Calculated properties

We ran transition-state theory on optB88-vdW//r²SCAN+rVV10 on the reaction [CH3O3S]* + HfCl4 → Cl* + [CH3O3S]HfCl3* at a full inhibitor layer of methanesulfonic acid (bound by MeSO3H → CH3SO3* + ½ H2; 5.4 per nm²) on clean (111) surface of copper (lateral cell area 1.48 nm², under 10 Pa of gas) (remark: not checked against measurements; the reference layer relaxed to a lower form; with estimated vibrations) and found that its log10 of the net turnover frequency in s⁻¹ at 150 °C, neglecting competing reactions is -3.4, its log10 of the net turnover frequency in s⁻¹ at 250 °C, neglecting competing reactions is -2.2 and its log10 of the net turnover frequency in s⁻¹ at 350 °C, neglecting competing reactions is -1.7.

We ran r²SCAN+rVV10 on the reaction O-H* + MoF6 → O-MoF5* + HF at a full inhibitor layer of ethanol (bound by EtOH + OH* → C2H5O* + H2O; 5.4 per nm²), less one molecule per cell, on amorphous Al2O3 with 7.2 OH per nm² (1.11 nm² cell) (remark: one patch of a glass that a learned potential made; the slab has a lower form) and found that its QTAIM charge of the reacting O atom at the transition state is -1.36 e, its QTAIM charge of the reacting H atom at the transition state is 0.67 e, its QTAIM charge of the reacting Mo atom at the transition state is 3.08 e and its QTAIM charge of the reacting F atom at the transition state is -0.71 e.

We ran r²SCAN+rVV10 on tetragonal ZrO₂ (P42/nmc) whose O sites are 1.56% vacant, uncompensated (sharing the in-plane lattice of the polar phase's (111) film at +2% biaxial strain, in the orientation where its own energy is lowest, Zr₃₂O₆₃ computational cell) and found that its average Born effective charge of Zr is 5.36 e and its average Born effective charge of O is -2.72 e.

When a surface Al atom (bonded to 6 Ni and 2 Al, and to Cl of the adsorbate; 0.2 Å above the adsorbate-free surface's top heavy atom; one of 2 alike) beside intact adsorbed MoO2Cl2 on clean NiAl(110) (adsorption density 1.08 nm⁻²) is calculated with r²SCAN+rVV10, the length of the shortest aluminum–nickel bond is 2.47 angstrom, the maximum bond distance r_max(Al–Ni) is 2.68 angstrom, the minimum bond distance r_min(Al–Al) is 2.87 angstrom, the maximum Al–Al bond length is 2.92 angstrom and the surface–adsorbate Al–Cl bond length is 2.34 angstrom.

We ran ωB97X-D3(BJ) on the gas-phase silylation TS for CuCl + SiH₂Cl₂ → Cu(SiHCl₂) + HCl (via the spin-singlet route) and found that its imaginary frequency ν‡ (absolute value) is 954 1/cm, its r(Cu–H) for the extra bond linking the two reactants is 1.46 angstrom, its Mayer bond order of the extra copper–hydrogen bond connecting the two reactant fragments is 0.58 and its overall charge on the first reactant's atoms by Hirshfeld (stockholder) partitioning is 0.15 e.

We ran r²SCAN+rVV10//rev-vdW-DF2 on splitting of CH₂CCH* into co-products CH₂C* and CH* on the (0001) face of ruthenium (remark: not checked against measurements) and found that its ΔE_rxn (species adsorbed separately) is -0.60 eV.

When electron-impact ion-pair formation from gas-phase MoO₂Br₂ giving MoO₂Br⁺ and Br⁻ is calculated with PBE0-D3(BJ)//ωB97X-D3(BJ) (remark: not checked against measurements), the thermochemical reaction threshold ΔE(0 K) is 9.55 eV.

When a free-standing (100) slab, 0.44 nm thick, of orthorhombic Ru₂Si (Pnma, no. 62) (10-atomic-layer slab, Ru-terminated on both sides, unrelaxed spacing of 0.18 Å to the subsurface Si layer) is calculated with RPBE on rescaled r²SCAN geometries (remark: this method missed its lab check on elements' work functions), the work function Φ is 4.36 eV.